Fe3Nb5 in Cmmm, no. 65 by r2SCAN meta-GGA -> average volume per atom 15.6 Å³/atom
La2Sb3V5 in Amm2, no. 38 by r²SCAN+rVV10 -> average volume per atom 23.0 Å³/atom